{"formula": "intermetallic TaMnPt2", "sg": "I4/mmm", "case": "(100) facet, 3.9 Å thin film", "xc": "DFT (LDA)", "work function [eV]": 5.0}
{"formula": "NbMo2Se6", "sg": "Cm", "case": "sheet, 2 layers", "xc": "HSE06+D3(BJ)", "work function [eV]": 5.7}
{"formula": "Cr2PdTe6 (chromium palladium telluride)", "sg": "P-31m", "case": "2D sheet, layer count 1", "xc": "MS-B86bl", "work function [eV]": 5.0}
{"formula": "intermetallic BaIrIn2", "sg": "R3m", "case": "(11-20) facet, 4.7 Å thin film", "xc": "DFT (r2SCAN)", "work function [eV]": 2.8}